Simulation summary

compound; space group; case; theory; remark; result
SrNi3Ge2; P63/mmc; r2SCAN structure; PBEsol + Boltzmann transport with a constant mean free path; not checked against measurements; "transverse orbital magnetoresistance Δρ/ρ (averaged over three axes, with field times mean free path at 100 T nm) 1.9 %; transverse orbital magnetoresistance Δρ/ρ (averaged over three axes, with field times mean free path at 1000 T nm) 41 %; longitudinal orbital magnetoresistance Δρ/ρ (averaged over three axes, with field times mean free path at 100 T nm) 0.87 %; longitudinal orbital magnetoresistance Δρ/ρ (averaged over three axes, with field times mean free path at 1000 T nm) 7.5 %"
monoclinic IGZO; P2/m, monoclinic; Se substitutional on O, Ga and Zn ordered in rows, charge +3, spin 1/2, on the O site with 1 Ga and 3 In at a mean 2.15 Å, about C1 symmetry, nucleus: In with 6 O at 2.14 to 2.22 Å, 4.19 Å from the atom with the most spin; hybrid DFT (HSE06); this charge is never the stable one; "quadrupole coupling eQVzz/h of ¹¹⁵In 130 MHz; field-gradient asymmetry η 0.21; net spin on the atom (in its Voronoi cell) 0.008 electrons; net s spin on the atom (in its PAW sphere) 0.002 electrons; net p spin on the atom (in its PAW sphere) 0.004 electrons; net d spin on the atom (in its PAW sphere) 0.005 electrons"
AsF2⁺ + Br + 2e⁻ channel in electron ionization of gaseous AsF2Br; -; -; CCSD(T)//ωB97X-D3(BJ); not checked against measurements; thermochemical threshold energy at 0 K 11.84 eV
gas-phase silylation Ta((CH3)3CN)(N(CH3)2)3 + SiH4 → Ta((CH3)3CN)(N(CH3)2)2(SiH3) + HN(CH3)2; -; -; ωB97M-V//ωB97X-D3(BJ); not checked against measurements; "reaction enthalpy at 298 K 80.6 kJ/mol; Gibbs energy of reaction at 100 °C and 1 bar 59.9 kJ/mol; Gibbs energy of reaction at 200 °C and 1 bar 54.5 kJ/mol; Gibbs energy of reaction at 300 °C and 1 bar 49.1 kJ/mol; Gibbs energy of reaction at 400 °C and 1 bar 43.7 kJ/mol"
Mg in place of one Si atom 4.1 Å below the Si-terminated NbSi2(10-12) surface; -; -; r²SCAN+rVV10 on rescaled rev-vdW-DF2 geometries; the same calculation in rev-vdW-DF2 missed its lab check on pure metals; substitution energy (Mg taken from solid Mg, Si returned to solid Si) 1.65 eV
product complex of the gas-phase ligand exchange Ru(C2H5)Cp(CO)2 + AlH(CH3)2 → RuHCp(CO)2 + Al(C2H5)(CH3)2; -; singlet spin state; ωB97X-D3(BJ); -; "entropy at 298 K and 1 bar relative to the separated reactants -181.2 J/(mol K); Ru-Al distance (additional bond between the two reactants) 3.02 Å; Ru-Al Mayer bond order (additional bond between the two reactants) 0.16; total Hirshfeld charge on the first reactant's atoms 0.15 e"
amorphous HfO2 surface with an OH density of 6.7 nm⁻²; -; "MoCl5 adsorbed on a full inhibitor layer of (dimethylamino)trimethylsilane (bound by SiMe3(NMe2) + H* → SiC3H9* + C2H7N; 2.5 per nm²), cell footprint 1.19 nm²"; transition-state theory on r²SCAN+rVV10; "not checked against measurements; one patch of a glass that a learned potential made; with estimated vibrations"; "Arrhenius activation energy of molecular desorption (400 °C) 0.59 eV; log10 of the prefactor of molecular desorption in s⁻¹ (400 °C) 16.5; log10 of the rate constant of molecular desorption in s⁻¹ (250 °C) 10.8; log10 of the rate constant of molecular desorption in s⁻¹ (400 °C) 12.1; log10 of the rate constant of molecular desorption in s⁻¹ (550 °C) 12.9"
alpha-quartz silicon dioxide; P3221, trigonal; Sn-O pair (Sn_Si–O_i), q = -2, point group C1; HSE06 at r²SCAN's lattice; -; bond length O-Si (the shortest at the defect) 1.785 Å
the gas-phase dissociative ionization e⁻ + SnH2(NMe2)2 → SnH2(NMe2) + NMe2⁺ + 2 e⁻; -; -; B2GP-PLYP-D3(BJ)//ωB97X-D3(BJ); "not checked against measurements; a ground state's spin is unsure; the ion is taken intact, though it has a lower isomer"; thermochemical threshold energy at 0 K 11.29 eV
slab model of the orthorhombic Pca21 HfO2 (100) surface (free-standing, 6 cation layers); -; polar axis c, 1×2 cell, bare, doped with 1 La for Hf and 1 interstitial H per 51 Å² cell, dopants in the outermost cation layer; LDA on r²SCAN+rVV10 geometries; "not checked against measurements; the doped film is only metastable"; "solution energy (taking up hexagonal La2O3 and H2O and giving off monoclinic HfO2) -2.376 eV per La; change on doping in the vacuum-level step (face near the dopants minus far face) -1.09 eV"
a-HfO2/a-In3GaZn2O8 interface with a nearby oxygen vacancy; -; 0.4 Å deep in the a-HfO2 layer measured from interface 1, bonded to 2 Hf, 1 In and 1 Zn; hybrid DFT (HSE06); "one site in one model; one charge is only metastable; includes a wider rearrangement of the stack; not converged with the cell's size; a lower structure may be missing; this method missed its lab check"; "transition level above valence band of amorphous In3GaZn2O8 (+2/+1) 2.50 eV; transition level below conduction band of amorphous In3GaZn2O8 (+2/+1) -0.24 eV; transition level above valence band of amorphous HfO2 (+2/+1) 2.92 eV; transition level below conduction band of amorphous HfO2 (+2/+1) 2.63 eV"
4H-SiC(0001) surface with each topmost Si atom terminated by one H; -; "band of the antisymmetric Si-C stretch of CH3 bonded to Si (mixed with the rock of CH3 bonded to Si; 2 modes per cell) at the reacting site after the step Si-H* + SiMe3(NMe2) → Si-SiMe3* + HNMe2, cell covering 1.0 square nanometres"; r²SCAN+rVV10; "not checked against measurements; the product may have lower forms"; infrared intensity (per cell, field normal to the surface) 0.0 km/mol
bare, unpassivated (0001) surface of the α polymorph of Al2O3; -; "surface Al atom (bonded to 3 O, and to N of the adsorbate; 0.3 Å above the adsorbate-free surface's top heavy atom) beside intact adsorbed pyridine, surface coverage 0.73 nm⁻²"; PBEsol ΔSCF on r²SCAN+rVV10 geometries; -; core-level Al 2p3/2 binding-energy shift (relative to the substrate's own line) -0.39 eV
the aqueous cleavage of the Si-O bond of Si(CH3)3-OSi(OH)3 (a cluster model of a silylated oxide or low-k film) by water (helped by F⁻); -; 3 further explicit waters, etchant at 1 mol/L, direct path with no adduct; ωB97M-V/SMD//B3LYP-D4; "this method missed its lab check; the change with temperature is unreliable"; "Gibbs energy barrier at 80 °C (largest rise from the reactants or any minimum reached first) 124.1 kJ/mol; log10 of the Eyring rate per bond in s⁻¹ (80 °C, 1 mol/L of etchant) -5.5"
adsorbate-free W (110) facet; -; "Si atom (in SiH2; bonded to 2 H, and to 3 W of the surface) of the adsorbed product of the step SiH4 → SiH3* + H*, surface coverage 0.88 nm⁻²"; PBEsol ΔSCF on r²SCAN+rVV10 geometries; "not checked against measurements; the product may have lower forms"; core-level Si 2p3/2 binding-energy shift (relative to Si bonded to 4 H in gaseous SiH4, after adding the adsorbate-free surface's work function) -2.42 eV
Ba2Bi3; Immm; r2SCAN structure, axes a < b < c; r²SCAN + Boltzmann transport with a constant relaxation time; "this method missed its lab check on Hall coefficients for a constant mean free path; without dispersion, so weakly bound layers or chains may lie too far apart; a component's sign depends on the scattering that is assumed; so anisotropic that a polycrystal's value can lie far from the mean"; "ordinary weak-field Hall coefficient at 295 K (negative if electron-like) (field along a) -1.60 ×10⁻¹⁰ m³/C; ordinary weak-field Hall coefficient at 295 K (negative if electron-like) (field along b) 14.5 ×10⁻¹⁰ m³/C; ordinary weak-field Hall coefficient at 295 K (negative if electron-like) (field along c) 5.17 ×10⁻¹⁰ m³/C; ordinary weak-field Hall coefficient at 295 K (negative if electron-like) (averaged over directions) 6.04 ×10⁻¹⁰ m³/C"
dissociative attachment process e + GaCl2Br → Br + GaCl2⁻ in the gas phase; -; -; CCSD(T)//ωB97X-D3(BJ); not checked against measurements; thermochemical threshold energy at 0 K 0.48 eV
0.25 ML O(fcc)/Ir(111)-(2×2); -; reacted ZnMe2 (split into CH3Zn (on Ir) and CH3 (on Ir)), surface coverage 0.98 nm⁻²; r²SCAN on r²SCAN+rVV10 geometries; other products may be lower; work function with the adsorbate 5.49 eV
Nb,N-codoped polar orthorhombic ZrO2 (Pca2₁) with Nb on 3.12% of cation sites and N on 1.56% of anion sites; -; no applied stress, random alloy modelled by one Zr31NbO63N SQS, single-domain, axis convention: 1 the longest axis, 3 parallel to P on the fluorite-referenced branch; DFT (PBEsol); not checked against measurements; "elastic constant C44 81 GPa; elastic constant C55 84 GPa; elastic constant C66 120 GPa"
NH2* on Al-terminated θ-CuAl2(001); -; 1.46 nm² of surface per periodic cell; optB88-vdW//rev-vdW-DF2; "not checked against measurements; the surface itself rearranges; at best metastable in rev-vdW-DF2; lies above a mixture of thinner and denser layers in rev-vdW-DF2; may be far too high, as forms that rebuild the surface were set aside"; "mean formation energy per adsorbate (12.3 per nm², against NH3(g) and H2(g)) -0.84 eV; mean formation energy per adsorbate (13.7 per nm², against NH3(g) and H2(g)) -0.72 eV"
bare (0001) face of ruthenium; -; "reaction [C6H6N]* + Ru(cymene)(chd) → [C6H6N]Ru(cymene)* + chd (Ru(cymene)(chd) = (1,3-cyclohexadiene)(p-cymene)ruthenium) at a full inhibitor layer of aniline (bound by aniline → C6H6N* + ½ H2; 1.9 per nm²), less one molecule per cell,, lateral cell area 1.57 nm², under 10 Pa of gas"; transition-state theory on optB88-vdW//r²SCAN+rVV10; "not checked against measurements; crowded by its periodic images; from a constrained structure, not a true saddle; with estimated vibrations"; log10 of the rate constant of the reaction from the adsorbed state in s⁻¹ (250 °C) -0.2
CHCHCH adsorbate on the Al/Ir-terminated IrAl(110) facet; -; -; rev-vdW-DF2; this method missed its lab check; formation energy (against CH4(g) and H2(g)) 3.00 eV
gas-phase reaction Fe(CO)4(NH3) → Fe(CO)3(NH3) + CO; -; -; PBE0-D3(BJ); "this method missed its lab check; a ground state's spin is unsure"; "bond dissociation enthalpy at 298 K 111.7 kJ/mol; reaction entropy at 298 K and 1 bar 184 J/(mol K)"
wurtzite Al0.83Sc0.17N containing 2.08 at.% indium relative to total cations; -; single-domain, fully relaxed Al39Sc8InN48 supercell, one special quasi-random structure; r²SCAN+rVV10; not checked against measurements; "piezoelectric constant e33 1.89 C/m²; piezoelectric constant e31 -0.67 C/m²; piezoelectric constant e15 -0.31 C/m²; piezoelectric constant e31,f of a clamped film -1.49 C/m²"